Computed values

Within DFT-HSE06, TiRhNiCu [Pmmm] is found to have a lowest optical phonon at the zone centre (negative if imaginary) of 159.3 cm⁻¹.

Li3NbO4 [I4/mmm] (-1.5% biaxial strain in the (110) plane) was studied in vdW-DF2, where its energy relative to the unstrained cell equals 2.858 meV/atom and its mean in-plane stress, positive in tension equals -3.182 GPa.

rhombohedral ordered AlP0.6Sb0.4 [R3m] was studied in PET-MAD-S 1.6 (machine-learned potential) (remark: without LO-TO splitting), where its top optical phonon equals 449 cm⁻¹.

Within DFT-PBEsol, triclinic ordered CaBr0.5Cl3.5 [P1] is found to have an energy of formation of -1.48 eV per atom.